| Formula | System | Method | Shortest Co-Rh distance from the solute [angstrom] | q$_{Bader}$ of the Co solute [e] | m$_{Hirshfeld}$ of the Co solute [μ_B] | V$_{Voronoi}$ of the Co solute [Å3] |
|---|---|---|---|---|---|---|
| Rh (fcc) sigma-9 (221)[1$\bar{1}$0] symmetric tilt boundary containing Co | lowest-energy site, one solute atom per 0.87 nm² | r2SCAN | 2.43 | 0.42 | 2.13 | 13.4 |